{"formula": "a-TiO2 (4.1 OH/nm²)", "case": "reaction O-H* + MoO2Br2 → O-MoO2Br* + HBr, 1.46 nm² cell", "xc": "r2SCAN+rVV10", "remark": "this method missed its lab check on barriers; a higher saddle may lie on the way; a lower path may exist; one patch of a glass that a learned potential made", "activation barrier from the adsorbed state [eV]": 0.58, "saddle-point energy relative to the isolated reactants [eV]": -0.82}
{"formula": "adsorbate-free GaN(10-10)", "case": "reaction Mg (adatom) + Ga (top layer) → Mg (top layer) + Ga (adatom) (an adatom's exchange into the top layer), 1.32 nm² cell", "xc": "HSE06-D3(BJ)//r2SCAN+rVV10", "remark": "not checked against measurements", "reaction barrier [eV]": 0.72, "activation energy for the back reaction [eV]": 1.76}
{"formula": "(2×1)-reconstructed Ge(100) surface with each dimer atom capped by a single H", "case": "etch step (*Ge)2(*GeH)GeH + CF2(g) → (*Ge)(*GeH)GeH-CF2-*Ge (CF2 inserting into the Ge-Ge back bond), 1.28 nm² cell", "xc": "HSE06-D3(BJ)//r2SCAN+rVV10 with a ωB97M-V cluster correction", "remark": "r2SCAN+rVV10 missed its lab check on barriers", "activation energy from the adsorbed state [eV]": 0.96, "ΔE_TS vs. isolated reactants [eV]": 0.77, "energy barrier for the reverse reaction [eV]": 2.07, "overall reaction barrier, taken as the greatest climb from any state to one after it [eV]": 0.96}
{"formula": "otherwise H-covered AlN(0001)", "case": "reaction Mg(C5H5)2(g) + NH2* → NH(MgC5H5)* + C5H6(g) (exchange with a surface group; the two bonds swap partners) at a surface Al atom, H on three top atoms in four, a neighbouring Al bears H, 1.00 nm² cell", "xc": "ωB97M-V//r2SCAN+rVV10", "remark": "not checked against measurements; the surface rearranged as it relaxed", "barrier height with respect to an intermediate [eV]": 1.94, "energy of the transition state above the separated reactants [eV]": 0.26, "reverse reaction barrier measured from an intermediate [eV]": 1.58}
{"formula": "a-Al2O3 (7.2 OH/nm²)", "case": "reaction O-H* + Hf(OtBu)4 → O-Hf(OtBu)3* + tBuOH (Hf(OtBu)4 = tetrakis(tert-butoxo)hafnium), 2.22 nm² cell", "xc": "ωB97M-V//r2SCAN+rVV10", "remark": "r2SCAN+rVV10 missed its lab check on barriers; an approximate top, which may be no true saddle; includes a surface proton's move; one patch of a glass that a learned potential made; other bonds change too; the slab has a lower form", "activation barrier from the adsorbed state [eV]": 0.20}
{"formula": "Si0.5Ge0.5(100)-2×1 capped with one H per dimer atom", "case": "etch step (*Ge)2SiF2 + HF(g) + H2O(g) → (*Ge)SiF3 + *GeH + H2O(g) (HF breaking the Si-Ge back bond, with H2O as the proton's relay; once the site has reacted with 1 HF), at a site where one Si atom starts bonded to F at 1.60, F at 1.60, Ge at 2.37, Ge at 2.37 Å, 1.22 nm² cell", "xc": "ωB97M-V//r2SCAN+rVV10 with a CCSD(T) cluster correction", "remark": "r2SCAN+rVV10 missed its lab check on barriers; a higher saddle may lie on the way; one random arrangement of the alloy; the saddle covers only a later part of the step", "activation energy from the adsorbed state [eV]": 1.35, "ΔE_TS (relative to the separated reactants) [eV]": 0.59}
{"formula": "non-crystalline Hf2Si2O5N2", "case": "reaction Si-O + HF → Si-F + H-O of one molecule with one Si-O bond, at the bond with the lowest transition state found", "xc": "r2SCAN on r2SCAN+rVV10 geometries", "remark": "barely checked against measurements; a learned potential made the glass; probably about 0.2 eV too low, to judge by coupled cluster on molecules; the search is unsure in glasses with a metal; the molecule may have easier ways to react; the attacked bond doesn't fully break; includes the molecule's move from another atom, where it may react more easily", "activation energy relative to the molecule's lowest-energy state next to the bond [eV]": 0.06}
{"formula": "methylated a-SiO2 (SiOCH model) with 2.8 Si-CH3 and 1.4 OH per nm²", "case": "reaction O-H* + Ge2H6 → O-GeH3* + GeH4, 1.45 nm² cell", "xc": "rev-vdW-DF2//r2SCAN+rVV10", "remark": "r2SCAN+rVV10 missed its lab check on barriers; one patch of a glass that a learned potential made; the slab may have a lower form", "activation barrier from the adsorbed state [eV]": 2.02, "saddle-point energy relative to the isolated reactants [eV]": 1.60}
{"formula": "H-covered 4H-SiC(0001) with bilayer steps, apart from the reacting sites", "case": "reaction SiCl4(g) → SiCl3* + Cl* (dissociative adsorption; SiCl3 goes to the C atom and Cl to the Si atom) at an atom of a step's edge and the lower terrace's nearest (bare C and bare Si), 2.62 nm² cell", "xc": "HSE06-D3(BJ)//r2SCAN+rVV10", "remark": "r2SCAN+rVV10 missed its lab check on barriers", "activation energy from the adsorbed state [eV]": -0.08, "energy of the transition state above the separated reactants [eV]": -0.61, "activation energy for the back reaction [eV]": 2.22, "effective energy barrier (largest climb from any state to any later state on the path) [eV]": 0.00}
{"formula": "otherwise H-covered Si(110)", "case": "reaction SiH3Cl(g) → SiH2Cl* + H* (dissociative adsorption) at two top atoms that surface each other across a trough (bare Si and bare Si), 1.25 nm² cell", "xc": "rev-vdW-DF2//r2SCAN+rVV10", "remark": "r2SCAN+rVV10 missed its lab check on barriers", "activation energy from the adsorbed state [eV]": 0.07, "energy of the transition state above the separated reactants [eV]": -0.18, "activation energy for the back reaction [eV]": 2.23, "effective energy barrier (largest climb from any state to any later state on the path) [eV]": 0.07}
{"formula": "β-ZrF4 (100) surface", "case": "ligand transfer F* + Hhfac → hfac* + HF, which hands hfac to a top Zr atom (originally bonded to 6 F), 1.54 nm² cell", "xc": "HSE06-D3(BJ)//r2SCAN+rVV10", "remark": "r2SCAN+rVV10 missed its lab check on barriers", "activation energy from the adsorbed state [eV]": 0.63, "ΔE_TS (relative to the separated reactants) [eV]": -0.51, "reverse barrier from the adsorbed products [eV]": 0.37, "overall barrier including desorption (largest rise from any state to a later one) [eV]": 0.63}
{"formula": "bare GaN film surface, (10-10) orientation", "case": "reaction HfCl4 → HfCl3* + Cl* (dissociative adsorption), 0.99 nm² cell", "xc": "RPBE//r2SCAN+rVV10", "remark": "r2SCAN+rVV10 missed its lab check on barriers", "activation energy from the adsorbed state [eV]": 0.09, "energy of the transition state above the separated reactants [eV]": -1.68, "activation energy for the back reaction [eV]": 0.02}
{"formula": "a-HfO2 (6.7 OH/nm²)", "case": "reaction Ru(EtCp)2 → Ru(EtCp)* + EtCp* (Ru(EtCp)2 = bis(ethylcyclopentadienyl)ruthenium), 1.19 nm² cell", "xc": "ωB97M-V//r2SCAN+rVV10", "remark": "r2SCAN+rVV10 missed its lab check on barriers; crowded by its periodic images; one patch of a glass that a learned potential made; the saddle may be that of another motion", "activation barrier from the adsorbed state [eV]": 3.22}
{"formula": "clean Cu(111)", "case": "reaction C4H10O3P* → C4H10O2P* + O* at a full inhibitor layer of butylphosphonic acid (bound by BuPO3H2 → PC4H10O3* + ½ H2; 5.4 per nm²), 1.48 nm² cell", "xc": "RPBE//r2SCAN+rVV10", "remark": "r2SCAN+rVV10 missed its lab check on layers' densities and losses; other bonds change too", "activation energy barrier [eV]": 2.67}
{"formula": "non-crystalline LaAlO3", "case": "reaction La-O + H2O → La-OH + H-O of one molecule with one La-O bond, at one 2.5 Å bond picked for a low transition state, with the attacked La bonded to 6 O, and the leaving O to 1 Al and 3 La at angles of 91°, 111° and 141° to the bond", "xc": "r2SCAN on r2SCAN+rVV10 geometries", "remark": "barely checked against measurements; a learned potential made the glass; other bonds change too; probably about 0.2 eV too low, to judge by coupled cluster on molecules; the search is unsure in glasses with a metal; next to no barrier is left with zero-point energy; the attacked bond doesn't fully break", "activation energy relative to the molecule's lowest-energy state next to the bond [eV]": 0.04}
{"formula": "amorphous WO3 with 4.1 OH per nm² (a model of tungsten's native oxide)", "case": "reaction Mo(C6H6)2 → Mo(C6H6)* + C6H6, 1.46 nm² cell", "xc": "HSE06-D3(BJ)//r2SCAN+rVV10", "remark": "r2SCAN+rVV10 missed its lab check on barriers; a lower path may exist; an electron probably moves on adsorption; from a constrained structure, not a true saddle; its electronic state is in doubt; may be too low, as electrons probably enter the slab's coarsely sampled conduction band; one patch of a glass that a learned potential made; the adsorbed molecule is an ion", "activation barrier from the adsorbed state [eV]": 1.42}